Formula, Space group, System, Theory, Result
ScTaSb2Cl2, P2/m, -, PBE+D3(BJ), mean Sb-site bond distance (CN = 6) 3.041 Å
Cs4SnGeBr12, R-3m, shear strain of +2.25% between the [1-100] and [0001] directions, DFT (PBEsol), ⟨d_NN⟩ 2.826 Å; d_min(Ge–first shell) 2.492 Å; longest Ge–neighbour distance in the first coordination sphere 2.498 Å
Hf3TiNb2N6, C2/m, under uniaxial strain of +3% in the [001] direction, TPSS, computed electronic band gap 0.00 eV
Sr2HfSnO6, C2/m, -, HSE06@PBE, computed electronic band gap 5.55 eV